DFT results

r2SCAN meta-GGA gives a complex of Ag incorporated on the Zn sublattice and Na incorporated on the Zn sublattice in wurtzite ZnO (defect charge -1, Cs point symmetry) an average Na–O bond length over 4 bonds to the defect Na of 2.190 Å and a total spin moment m<sub>spin</sub> of 1 μB.